HSE06 predicts that monoclinic (P21/c) Hf0.5Zr0.5O2 with Gd on 6.25% of the cation sites, Ge on 3.12% of the cation sites and compensating vacancies on 1.56% of the O sites (stress-free, one quasi-random Zr15Hf14Gd2GeO63 cell) has a mean strain-clamped static permittivity, electronic plus ionic of 18.3, a minimum principal static dielectric constant (clamped, constant strain) of 15.7, a middle eigenvalue of the static dielectric tensor at fixed strain of 18.8 and a highest principal component of the static clamped-strain permittivity of 20.4. PBEsol gives the band of the bend of SH bonded to Hf (one mode per cell) at the reacting site after the step O-HfI3* + H2S → O-HfI2(SH)* + HI (earlier: HfI4 binds at O-H and loses I as HI) on α-cristobalite SiO2(101) with 4.9 single silanols per nm² (1.6 nm² cell) (remark: such values missed their lab check in r2SCAN+rVV10; the product may have lower forms) a harmonic wavenumber of 576 cm^-1. r²SCAN gives an O atom (bonded to 3 Ga; 2.45 Å from the defect) (the lower in coupling of 2 such) at interstitial H (charge -1; as a hydroxyl; nearest metals Ga at 2.5 Å, Ga at 2.6 Å, Ga at 3.1 Å, Ga at 3.1 Å and Ga at 3.2 Å) in Ga2O3 in the amorphous phase (remark: such values missed their lab check; a learned potential made the glass; metals trap two of the electrons; includes a lasting rearrangement of the glass) an electric quadrupole coupling constant C_Q of the O-17 nucleus of 6.15 MHz and an EFG asymmetry parameter η of 0.13. PBEsol ΔSCF on r2SCAN+rVV10 geometries gives a Zn atom (in C2H5Zn; bonded to C, and to 2 O of the surface) of reacted ZnEt2 (split into C2H5Zn (on O) and C2H5 (on Zn)) on ZnO(0001) (wurtzite, hydroxylated, 5.6 bridging OH/nm²) (coverage = 0.92/nm2) (remark: its lab check passed, but had no case like this; the slab has an unscreened polarization field; the slab's own field lowers the top's lines by roughly 0.2 eV against the substrate's; its calibration, in a metal, may not carry over; other products may be lower) an E_B(Zn 2p3/2) (adsorbate-free surface E_vac = 0, calibrated to one experimental line) of 1024.81 eV. r2SCAN with HSE06 band edges gives Y on La's site in rhombohedral LaAlO3 (R-3c) (in the growth that favours it most, with chemical potentials relative to the elements of -8.04 eV for Y and -7.9 eV for La) (remark: not checked against measurements) a formation energy in the 0 charge state with the Fermi level at the valence band maximum of 0.44 eV and an E_form (E_F at midgap) of 0.44 eV. r2SCAN+rVV10 predicts that a single Mo adatom on Cu(100) with W in a quarter of its top layer (remark: not checked against measurements; the adatom is metastable, as it's lower once it enters or rearranges the surface; it may sink or react before it hops; the adatom is partly embedded, or the surface buckles under it; probably depends on the cell's size; the added element's arrangement is assumed) has an adatom migration barrier for hopping in the most favorable direction of 0.775 eV. r2SCAN with semicore states predicts that a Zn atom (bonded to 4 O at 1.91 to 2.00 Å) in a-Ga-Zn-O (cation ratio Ga:Zn = 1:1) (undefected host, quenched structure no. 3) (remark: such values missed their lab check; a learned potential made the glass) has a ⁶⁷Zn quadrupolar coupling constant C_Q of -13.3 MHz. rev-vdW-DF2 predicts that RhF6(ads) → RhF5(ads) + F(ads) on Rh(111) at a C2H5 precoverage of 5.0 nm⁻² (surface cell area 1.01 nm²) (remark: this method missed its lab check on clean surfaces' barriers; it binds differently on the clean surface) has a change in apparent activation energy relative to the clean surface, both measured from the gas phase of 0.20 eV. optB88-vdW on rev-vdW-DF2 geometries gives an ordered monolayer of the thiol C11H22S (R-SH → RS* + H*, R = undec-10-enyl, H* on a surface anion) on bare AlN(10-10) surface (Γ = 2.59 molecules nm⁻², 2/cell) (remark: this kind of calculation missed its lab check; such changes were mostly too negative) a WF shift vs. uncoated substrate (flat-band vacuum-level step) of -0.57 eV. LC-ωPBE-D3(BJ)/SMD//B3LYP-D4 gives the cleavage of the Ti-O bond in TiF3-OSi(OH)3 (a model cluster for Ti silicate) by aqueous HCl (3 more waters included explicitly, 1 mol dm⁻³ etchant with its components already associated, metal first takes up the new ligand) (remark: this method missed its lab check; no saddle was found, so a constrained structure stands in for it; includes the metal's uptake of water; the metal may hold too few waters; forms with a further bridge, which can be much lower, were left out) a Gibbs free energy of TS3 (Ti-O bond cleavage) relative to the separated reactants at 25 °C of 12.8 kJ mol⁻¹. r²SCAN gives an O atom (bonded to 1 In, 2 Ga and 1 Zn; to 1 In, 1 Ga and 1 Zn without the defect; 1.77 Å from the defect) at an O vacancy (charge +2; the missing O was bonded to 1 In and 2 Ga; nearest metals Ga at 1.7 Å, Ga at 2.2 Å, In at 2.3 Å, Zn at 3.1 Å and In at 3.3 Å) in a-InGaZnO (In:Ga:Zn = 2:1:1) (remark: not checked against measurements; a learned potential made the glass; includes a lasting rearrangement of the glass; without the cell's charged background, about 0.2 eV higher per unit of positive charge; with the core hole its sign may differ) a ΔE_B(O 1s, initial state) with respect to the pristine-film O average of 0.43 eV and a defect-induced initial-state shift in the O 1s binding energy of the same atom of 0.76 eV. HSE06 ΔSCF on r2SCAN+rVV10 geometries predicts that a surface Hf atom (bonded to 7 O, and to N of the adsorbate; 1.3 Å below the adsorbate-free surface's top heavy atom) beside intact adsorbed N2H4 on hydroxylated monoclinic HfO2(001), with 7.6 bridging OH per nm² (coverage 0.95 per nm²) (remark: its lab check passed, but had no case like this; less sure for a transition metal in a compound) has a Hf 4f7/2 chemical shift referenced to the substrate's own Hf 4f7/2 line of 0.24 eV. r²SCAN predicts that a pair made of a H interstitial defect and a Zr atom occupying a La lattice site in hexagonal La2O3 (charge 0, C1 but nearly Cs symmetry, local vibrational mode: the 3rd highest of 5) (remark: the structure may be metastable in r2SCAN) has a change in harmonic wavenumber upon deuteration at the defect's H site of -197.4 cm^-1 and a harmonic frequency ratio r = ω(H)/ω(D) for deuterium substitution of the defect's hydrogen of 1.318. ωB97M-V//ωB97X-D3(BJ) gives the gas-phase ligand exchange Ti(CH3)CpCl2 + Al(CH3)3 → Ti(CH3)2CpCl + Al(CH3)2Cl (remark: not checked against measurements) a relative enthalpy ΔH of the singlet TS in step 2 of 2 at 298 K (separated reactants as zero) of -5.2 kJ mol⁻¹. r2SCAN+rVV10 predicts that wz-Zn0.67Mg0.33O with a cation-site Ca concentration of 4.17% (unstressed, one Zn30Mg16Ca2O48 SQS, +P to −P along the lowest unconstrained path located, 48 f.u. switched) has a V/N_cation at the transition state of 22.90 Å^3, a c/a ratio in the transition-state geometry of 1.328 and a calculated band gap (at the transition state) of 2.16 eV. r2SCAN+rVV10 gives the reaction Sn-O + NH3 → Sn-NH2 + H-O of one molecule with one Sn-O bond in amorphous SnO2 (at one 2.12 Å bond picked as typical, with the attacked Sn bonded to 6 O, and the leaving O to 4 Sn at angles of 95°, 100° and 117° to the bond, with the molecule beside it, before it reacts) (remark: a learned potential made the glass; other bonds change too) a net Bader charge of the tin atom under attack of 2.54 e, a Bader charge q(O) of the leaving atom of -1.26 e, a net Bader charge on the reacting molecule's N of -1.32 e and a Bader effective charge of the H atom that undergoes transfer of 0.50 e. r²SCAN gives an O atom (bonded to 4 Zn; 3.91 Å from the defect) at an O vacancy (charge 0; the missing O was bonded to 4 Zn; nearest metals Zn at 1.6 Å, Zn at 1.8 Å, Zn at 1.9 Å, Zn at 2.1 Å and Zn at 3.5 Å) in a-In-Zn-O (cation ratio In:Zn = 1:3) (remark: not checked against measurements; a learned potential made the glass; with the core hole its sign may differ) a ΔE_B(O 1s, initial state) with respect to the pristine-film O average of 0.10 eV and a defect-induced initial-state shift in the O 1s binding energy of the same atom of 0.09 eV. rev-vdW-DF2 predicts that OH* → H* + O*, RhAl(110), Al/Rh-terminated, 8.9 O·nm⁻² pre-adsorbed (surface cell area 1.01 nm²) (remark: the barrier may be too high, as the path starts above the reactants' lowest state; the surface itself rearranges; the layer rearranges into a higher form than its reference, and a lower one may exist; may include a further rebuilding of the surface) has a r(O···H) of the scissile bond in the transition structure of 1.30 Å, an imaginary frequency of the transition state (magnitude, rigid slab) of 1070 cm^-1, a q_Bader(ads) at the TS of -1.19 e and a zero-point energy contribution to the forward activation barrier of -0.15 eV. HISS gives an O vacancy with added NH near the interface of SiO2 on the polar faces of 4H-SiC (0.7 Å into the a-SiO2 from interface 2, (000-1) C face of 4H-SiC in contact with SiO2) (remark: one site in one model; not checked against measurements) a passivation reaction energy (negative if exothermic) exchanging atoms with N2 molecules and H2 molecules (Fermi level at mid-gap of 4H-SiC) of -1.69 eV and a passivation reaction energy (negative if exothermic) from NH3, releasing H2 (Fermi level at mid-gap of 4H-SiC) of -0.47 eV. r²SCAN gives the 13 O atoms (those within 4 Å of the defect) at an O vacancy (charge 0; the missing O was bonded to 2 Ga and 2 Zn; nearest metals Ga at 1.6 Å, Ga at 1.8 Å, Zn at 2.5 Å, Zn at 2.6 Å and Zn at 2.8 Å) in amorphous Ga-Zn oxide (Ga:Zn = 2:1) (remark: not checked against measurements; a learned potential made the glass) an average initial-state O 1s core-level binding energy shift relative to the same atoms in the defect-free structure of 0.03 eV. r2SCAN with semicore states predicts that the 102 O atoms in a-InGaZnO (In:Ga:Zn = 1:4:1) (undefected host, quenched structure no. 8) (remark: such values missed their lab check; a learned potential made the glass) has an all-site mean magnitude of C_Q (e²qQ/h) for ¹⁷O of 4.53 MHz, a mean absolute ¹⁷O quadrupolar coupling constant C_Q over the 77 sites coordinated by 3 metal atoms of 5.09 MHz and a mean absolute ¹⁷O quadrupolar coupling constant C_Q over the 25 sites coordinated by 4 metal atoms of 2.79 MHz. HSE06 ΔSCF on r2SCAN+rVV10 geometries predicts that a C atom (in C12H31MoN4; bonded to N and 3 C; one of 2 alike) of reacted Mo(NtBu)2(NMe2)2 (turned into C12H31MoN4 (with H from the slab, on O)) on amorphous Al2O3 with a surface OH density of 7.2 nm⁻² (coverage = 0.45/nm2) (remark: its lab check passed, but had no case like this; one small patch, and a learned potential made the glass; the surface is metastable, as it has a lower form; other products may be lower) has an E_B(C 1s) (adsorbate-free surface E_vac = 0, calibrated to one experimental line) of 291.62 eV. HSE06 on r2SCAN geometries gives an O vacancy holding one H (charge 0; as H on metal; the missing O was bonded to 3 Ga; nearest metals Ga at 1.6 Å, Ga at 1.9 Å, Ga at 2.3 Å, In at 3.3 Å and In at 3.7 Å) in a-In-Ga-O (cation ratio In:Ga = 1:2) (remark: not checked against measurements; a learned potential made the glass; it may ionize in a larger cell; this form is never the stable one in HSE06) a square root of the second central moment of the full EPR spectrum due to In, Ga and H hyperfine interactions of 82.1 mT, an rms width of the whole ESR spectrum from In, Ga and H hyperfine coupling with the dominant nucleus omitted of 33.2 mT and a spin delocalization (participation ratio, fraction of the ~180-atom cell) of 0.038. rev-vdW-DF2 gives the reaction Mo(CH2CHCH2)Cp(CO)2* → Mo(cyclo[CCHCHCHCH])(CH2CHCH2)(CO)2* + H* on Mo(110) precovered with 11.4 O per nm² (surface cell area 1.75 nm²) (remark: the layer has a lower arrangement that the search missed; the layer rearranges into a higher form than its reference, and a lower one may exist) a r(C···H) of the scissile bond in the transition structure of 1.49 Å, an imaginary frequency of the transition state (magnitude, rigid slab) of 560 cm^-1, a q_Bader(ads) at the TS of -1.61 e and a zero-point energy contribution to the forward activation barrier of -0.14 eV. PBEsol gives In_4 cluster adsorbed on Ag(111) (prior to any reaction with the substrate) (remark: the same calculation in r2SCAN+rVV10 missed its lab check; a larger cell may hold a lower, longer shape) an energy of the heaped or upright form relative to the flat-lying form of 0.68 eV. r2SCAN ΔSCF on r2SCAN+rVV10 geometries predicts that a Si atom (in C3H9Si; bonded to 3 C, and to Pt of the surface) of the adsorbed product of the step SiHMe3 → SiMe3* + H* on bare Pt(111) surface (coverage = 0.94/nm2) (remark: its lab check passed, but had no case like this; the program warned about the relaxation's electronic state; the product may have lower forms) has a binding energy of the Si 2p3/2 photoemission line (zero at the Fermi level, calibrated using one measured line) of 98.99 eV. r²SCAN predicts that a Ga atom (neighbours O at 1.86, 1.87 and 1.88 Å; H at 1.57 Å; nearest metal Zn at 3.15 Å; 1.57 Å from the defect) at an O vacancy with one H 3.5 Å away (charge -1; as H on metal; the missing O was bonded to 1 Ga and 3 Zn; the metals nearest to the vacant site are Zn at 1.5 Å, Ga at 1.7 Å, Zn at 2.0 Å, In at 3.3 Å and Ga at 3.5 Å) in a-InGaZnO (In:Ga:Zn = 3:2:1) (remark: not checked against measurements; a learned potential made the glass; metals trap two of the electrons, and in HSE06 such forms are almost never as stable as charge +1; without the cell's charged background, about 0.2 eV higher per unit of positive charge; with the core hole its sign may differ) has a ΔE_B(Ga 1s, initial state) with respect to the pristine-film Ga average of -0.04 eV and a defect-induced initial-state shift in the Ga 1s binding energy of the same atom of 0.01 eV. rev-vdW-DF2 predicts that the reaction Ni(EtCp)2* → Ni(cyclo[C(CHCH3)CHCHCHCH])(EtCp)* + H* on Al/Ni-terminated NiAl(110) precovered with 2.4 (EtCp) per nm² (surface cell area 1.64 nm²) (remark: this method missed its lab check on clean surfaces' barriers; the barrier may be too high, as the path starts above the reactants' lowest state; the layer rearranges into a higher form than its reference, and a lower one may exist; the search may have missed a lower arrangement of the layer) has a barrier height from the adsorbed reactant to the transition state of 1.60 eV, an E_a,app (from the gas-phase reactant) of 0.71 eV and a change in apparent activation energy relative to the clean surface, both measured from the gas phase of 0.88 eV. r²SCAN predicts that Ag on Ga's site in CuAu-I ordered InGaAs2 (P-4m2) (net spin 0 μB at charge 0 and 1 μB at charge -1) (remark: the spin is unsure; such barriers missed their lab check, and real ones can be far lower) has a ΔE_b for electron capture, q = 0 (classical, from potential energy curves along the configuration coordinate) of 0.15 eV, a Marcus barrier for conduction-band electron capture by the 0 charge state of 0.19 eV and an E_b (Marcus), hole capture, q = -1 of 0.02 eV. HSE06 ΔSCF gives an O atom (bonded to 1 Al at 1.74 Å and 2 Hf at 2.09 to 2.32 Å; 2.6 Å from the defect's centre; 1.0 Å into the amorphous HfO2 from the interface) at an O vacancy with added H (charge -1; 0.3 Å into the amorphous HfO2 from the interface) in a stack of amorphous HfO2/amorphous Al2O3 heterostructure (remark: atoms' shifts narrowly missed their lab check; one small model of the interface; includes a wider rearrangement of the stack) an O 1s BE shift (reference: mean peak position inside the amorphous HfO2, defect absent) of 0.15 eV. HISS + one-dimensional multiphonon theory with HSE06 coupling predicts that a pair made of a H interstitial defect and a Mn atom occupying a Ga lattice site in GaN (total magnetic moment 4 μB for q = +1 and 5 μB for q = 0) (remark: other routes probably dominate; such values missed their lab check badly, and real capture can be far faster) has a direct multiphonon-emission cross section for conduction-band electron capture at 300 K, q = +1 of 2.3e-24 cm². DD-PBE0 on HSE06 geometries gives the In–vacancy pair in Ge (at the measured lattice, charge -2, spin 1/2, about C2h symmetry, nucleus: In with 6 Ge at 2.83 to 2.86 Å, part of the defect, 2.85 Å from the atom with the most spin) (remark: probably depends on the cell's size; sensitive to the k-mesh) a Voronoi spin population of the atom of 0.006 electrons.